formula & space group & system & method & remark & result \\
\hline
Ba4CaO5 & I4/m & - & HSEsol+SOC & - & calculated bandgap energy 3.3 eV \\
CNTiV & R3m & under an applied pressure of 7.5 GPa & GFN1-xTB (tight binding) & - & min. optical phonon freq. at Γ (imag. as negative) 194.2 cm-1 \\
LuBiO4 & C2/c & - & DFT (r2SCAN) & - & effective mass of electrons 0.29 m_e \\
InMgRh2 & Fm-3m & - & DFT (r2SCAN) & - & a-axis lattice constant 6.292 Å; ρ_calc 9.196 g/cm3; average nearest-neighbor distance 2.725 Å \\
BaSi8Sr3 & R32 & - & PET-OMAD-S (machine-learned potential) & - & B0 56 GPa \\
CuHf4Pt & P4/mmm & - & DFT-PBEsol & - & min. optical phonon freq. at Γ (imag. as negative) 61.04 cm-1; ρab (phonon-limited, 300 K) 30.95 μΩ-cm; phonon contribution to the c-axis resistivity at 300 K 61.45 μΩ-cm; e-ph coupling constant 0.477; mean free path of electrons at 300 K 6.207 nm \\
AlB2-type B2Ti & - & uniaxial [11-20] strain of -2.25%, laterally clamped & DFT-PBEsol & - & electronic density of states near the Fermi level (within about 0.2 eV) 0.127 states/eV per atom; strain energy 9.368 meV/atom; uniaxial stress (tension positive) -16.26 GPa \\
Mg2CdZnO4 & P-4m2 & - & DFT-PBEsol & doubtful & directionally averaged hole effective mass (harmonic mean) 0.708 m_e \\